DFT results

α-Al₂O₃ (R3̄c), Ge–vacancy defect pair (Ge_{Al}–V_{Al}), charge +1, spin 3/2, about C3 symmetry, nucleus: Al with 6 O at 1.84 to 1.99 Å, 1.87 Å from the atom with the most spin, mean of 3 alike by DD-PBE0 on HSE06 geometries (remark: a state with opposed spins is lower; the ground state is unsure; the isotropic part lacks core polarization) => ²⁷Al isotropic hyperfine coupling constant -6.70 MHz, axial part b of the aluminum-27 hyperfine interaction (A∥ = A_iso + 2b) 0.44 MHz